clean TiN(100) surface, reaction Cu(dmap)2 → Cu(dmap)* + dmap* (Cu(dmap)2 = bis(1-dimethylamino-2-propoxo)copper), 1.78 nm² supercell, gas pressure 10 Pa | transition-state theory on rev-vdW-DF2//r2SCAN+rVV10 (remark: this method missed its lab check on sticking probabilities; a higher saddle may lie on the way; a lower path may exist; a structure isn't fully relaxed) | log10(k_−1/s⁻¹) for the reverse step at 250 °C 8.3
bare Ru(0001) slab, reaction TiCl4 → TiCl4* (between the inhibitors) at a full inhibitor layer of bis(dimethylamino)dimethylsilane (bound by SiMe2(NMe2)2 → SiC6H17N2* + ½ H2; 1.9 per nm²), 1.57 nm² supercell, gas pressure 10 Pa | transition-state theory on optB88-vdW//r2SCAN+rVV10 (remark: not checked against measurements; from a constrained structure, not a true saddle; other bonds change too; the inhibitors move aside, over an unknown barrier; the top may be a constrained point on the way into the layer; with estimated vibrations) | log10(k_−1/s⁻¹) for the reverse step at 250 °C -0.9